ordered Hg$_{0.5}$Zn$_{0.25}$Cd$_{0.25}$S (Cm), SL with (m, n) = (1, 1); PET-MAD-S 1.6 (machine-learned potential); elastic Debye temperature: 197.2 K
chromium arsenide (Cr$_2$As) (Fm$\bar{3}$m); DFT (LDA) (remark: not the ground state); net moment: 1.24 μB per atom
ordered Ta$_{0.5}$Nb$_{0.5}$Pd$_3$ (Pmm2), SL with (m, n) = (1, 1); SOGGA; energy of formation: -0.49 eV per atom
Ba-Pt-Pd-Au compound Ba$_3$PtPd$_4$Au$_4$ (C2/m), SL with (m, n) = (1, 1); r2SCAN+SOC; theoretical band gap: 0.00 eV
cesium potassium ruthenium iodide (CsKRuI$_6$) (F$\bar{4}$3m), SL with (m, n) = (1, 1); r2SCAN-L; density of states within about 0.4 eV of the Fermi level: 0.700 states/eV per atom; spin polarisation near the Fermi level: -59.73 %; largest spin moment on one atom: 1.321 μB
Mg-Ru-Cu-Ag compound Mg$_4$Ru$_2$CuAg (P4/mmm), SL with (m, n) = (2, 2); DFT-PBEsol; density of states within about 0.4 eV of the Fermi level: 0.498 states/eV per atom
Al-Y-Ag compound AlYAg$_2$ (Fm$\bar{3}$m); DFT-HSE06; density of states within about 0.4 eV of the Fermi level: 0.306 states/eV per atom
rock-salt SrO (Fm$\bar{3}$m); DFT-PBEsol; energy of formation: -2.83 eV per atom [experiment: formation enthalpy -592 kJ/mol (NaCl type, 298 K)]